When neutral Ge_{Rh} (11-fold site) in ZrRh3Ge2 in P63/mmc (36-atom cell, μ_i = μ_i(pure element)) is calculated with r2SCAN, the energy of formation is 2.41 eV.
We ran r2SCAN on Y2Ni8InSnAl4 in C2/m and found that its average volume per atom is 15.5 Å3/atom.
When Bi_{Sb} in TiV5Sb2 in P-4m2 (substitution level 1/8) is calculated with optB88-vdW (remark: doubtful: it includes the strain energy of another functional's geometry), the substitutional energy is 1.30 eV.
We ran DD-r²SCANH on S_{O} in ScOF in P41212 (substitution level 1/16) and found that its calculated widest DOS gap near the Fermi level E_F is 6.112 eV and its calculated E_gap (HOMO-LUMO) is 6.112 eV.
When Bi_{Sb} in SbAsS3 in Pnma (substitution level 1/8) is calculated with LDA (remark: doubtful: it includes the strain energy of another functional's geometry), the substitutional energy is -0.04 eV.
We ran LDA on L12 FePd3 and found that its near-Fermi-level density of states (DOS, window half-width ≈ 0.4 eV) is 1.073 states/eV per atom, its electron spin polarization in an energy window around E_F is -52.57 % and its largest single-site spin moment (m_max) is 3.197 Bohr magnetons. In experiments on it, the ordered moment is 2.7 μB (Cu3Au type, for Fe).
We ran LDA+U on Sb_{V} in alpha-Cu3V2O8 in P-1 (substitution level 1/4) and found that its net magnetic moment of the simulation cell (spin only) is 6 Bohr magnetons and its largest single-site spin moment (m_max) is 0.694 Bohr magnetons.
We ran r2SCAN on a neutral Sc-on-Ga antisite (site 2 of 3) in Sc4PdGa3 in Pmm2 (32-atom cell) and found that its near-Fermi-level density of states (DOS, window half-width ≈ 0.4 eV) is 0.757 states/eV per atom.